## laurionite-type HPbOI, point defect Sb_Pb, x_Sb = 12.5%
SCAN results
net spin moment of the cell: 1 μB
largest spin moment on one atom: 0.343 μB

## Cr2Ir9Ni (P4/mmm), neutral Cr vacancy, 48-atom cell
GGA-PBEsol results
remark: doubtful
net spin moment of the cell: 1.115 μB

## anti-bixbyite Mg3N2, point defect Ge_N (site 2 of 2), substitution level 1/16
mBEEF results
net spin moment of the cell: 0.998 μB
largest spin moment on one atom: 0.305 μB

## RuAsSe (P2_1/c), point defect Cl_Se, substitution level 1/12
r²SCAN results
net spin moment of the cell: 1 μB
largest spin moment on one atom: 0.360 μB

## FeGa3 (P4_2/mnm), point defect Te_Ga (3-fold site), substitution level 1/24
r²SCAN results
remark: doubtful
net spin moment of the cell: 1 μB
largest spin moment on one atom: 0.892 μB

## ordered Mg0.5Cd0.5Se0.75Te0.25 (C2), point defect Cu_Cd, substitution level 1/8
r²SCAN results
net spin moment of the cell: 1 μB
largest spin moment on one atom: 0.348 μB

## MgZnSnO4 (Cm), neutral point defect V_Sn (6-fold site), supercell of 28 atoms
GGA-PBEsol results
net spin moment of the cell: 4 μB
largest spin moment on one atom: 0.533 μB

## Li3NpO4 (Fmmm), point defect Ag_Li (site 1 of 3), substitution level 1/12
SCAN+rVV10 results
net spin moment of the cell: 8 μB
largest spin moment on one atom: 2.216 μB

## Ca2PbI6 (R-3m), neutral point defect V_I (site 1 of 3), supercell of 36 atoms
vdW-DF-cx results
remark: doubtful: a missing or small moment may come from starting with too little spin, or none
net spin moment of the cell: 0.000 μB
largest spin moment on one atom: 0.000 μB

## SrNi2F6 (P-31m), point defect Cu_Ni, substitution level 1/6
LDA+U results
remark: doubtful
net spin moment of the cell: 9 μB
largest spin moment on one atom: 1.763 μB

## Sn3O4 (P2_1/c), point defect Ir_Sn (6-fold site), substitution level 1/12
r²SCAN results
net spin moment of the cell: 1 μB
largest spin moment on one atom: 0.554 μB

## TlGaF6 (R-3), neutral F vacancy, 32-atom cell
r²SCAN results
net spin moment of the cell: 1 μB
largest spin moment on one atom: 0.274 μB

## Ni2Mo3O8 (P63mc), Al substituting for Ni (4-fold site), 1 in 4
GGA-PBEsol results
net spin moment of the cell: 5 μB
largest spin moment on one atom: 1.452 μB

## wurtzite-derived Mg2PN3, point defect Sb_Mg, substitution level 1/16
DFT-LDA results
net spin moment of the cell: 0.998 μB
largest spin moment on one atom: 0.240 μB

## CuAlBr4 (P-42c), Zn substituting for Al, 1 in 4
DFT-LDA results
remark: doubtful
net spin moment of the cell: 0.997 μB

## Y2Sc2GaN5 (R3m), Mn substituting for Sc (site 2 of 2), 1 in 6
r2SCAN+rVV10 results
net spin moment of the cell: 4 μB
largest spin moment on one atom: 3.600 μB

## VSe (Cmcm), Co substituting for V, 1 in 16
r²SCAN results
net spin moment of the cell: 0.000 μB
largest spin moment on one atom: 2.522 μB

## Sc2IrBiO8 (Cmmm), neutral point defect V_O (next to 1 Bi, 1 Ir and 1 Sc), supercell of 24 atoms
TM results
remark: not the ground state
net spin moment of the cell: 2 μB
largest spin moment on one atom: 1.077 μB

## K2TiSnO6 (P4mm), Pb substituting for Sn, 1 in 4
HISS results
net spin moment of the cell: 8 μB
largest spin moment on one atom: 0.564 μB

## W2MoSe2Te4 (P-6m2), neutral point defect Se_Mo, supercell of 36 atoms
LAK results
remark: doubtful
net spin moment of the cell: 0.319 μB
largest spin moment on one atom: 0.646 μB

## Li2PbSnS2Se2 (C2), point defect As_S, substitution level 1/8
GGA-PBEsol results
net spin moment of the cell: 1 μB
largest spin moment on one atom: 0.328 μB

## CoAuAgSn2 (P3m1), neutral point defect V_Co, supercell of 30 atoms
GGA-PBEsol results
remark: doubtful
net spin moment of the cell: 0.000 μB

## chalcopyrite ZnSnAs2 (I-42d), zinc-site vanadium, substitution level 1/8
GGA-PBEsol results
remark: doubtful: the moment doesn't fit the electron count, so bands are partly filled on this k-mesh
net spin moment of the cell: 2.707 μB
largest spin moment on one atom: 1.918 μB

## Hg3ZrS2Cl6 (P2_1/c), point defect Au_Hg (site 1 of 2), substitution level 1/6
DFT-LDA results
remark: doubtful
net spin moment of the cell: 0.000 μB
largest spin moment on one atom: 0.000 μB

## zircon-type LuVO4, point defect Gd_V, substitution level 1/6
GGA-PBEsol results
net spin moment of the cell: 5 μB
largest spin moment on one atom: 6.363 μB

## Rb2AgBr3 (Pnma), Pt substituting for Ag, 1 in 8
r2SCAN+rVV10 results
net spin moment of the cell: 1 μB
largest spin moment on one atom: 0.681 μB

## MnGaGe (P4/nmm), Sb substituting for Ge, 1 in 8
GGA-PBEsol results
remark: doubtful
net spin moment of the cell: 12.54 μB

## Ba3GeO5 (P-43m), point defect In_Ge, substitution level 1/4
r2SCAN+D3(BJ)-ATM results
net spin moment of the cell: 1 μB
largest spin moment on one atom: 0.250 μB

## Ga2Al2NP3 (R3m), neutral point defect Al_P (next to 3 Al and 1 Ga), supercell of 32 atoms
HSE results
remark: doubtful
net spin moment of the cell: 0.250 μB
largest spin moment on one atom: 0.027 μB

## h-WO3 (P6/mmm), point defect Pt_W, x_Pt = 11.1%
CAM-B3LYP results
net spin moment of the cell: 2 μB

## ordered W0.5Mo0.5S0.75Te1.25 (P3m1), point defect Sb_S (site 3 of 3), substitution level 1/12
DFT-LDA results
remark: doubtful: the moment doesn't fit the electron count, so bands are partly filled on this k-mesh
net spin moment of the cell: 0.506 μB
largest spin moment on one atom: 0.051 μB

## In5P3S3 (Pm), point defect Zn_In (next to 1 P and 3 S), substitution level 1/15
r2SCAN+rVV10 results
net spin moment of the cell: 1 μB
largest spin moment on one atom: 0.410 μB